DFT results

compound	symmetry	case	method	remark	electron work function [eV]
two layers of pseudomorphic Pd on Cu(100)	-	-	GGA-PBEsol	the added element's arrangement is assumed	5.4
Au1 Sn1(10-10) surface	P63/mmc	NiAs type, 18.9 Å slab, (1×1) relaxed, 1.26 Å interlayer cut, Sn/Sn terminated	r²SCAN	-	4.4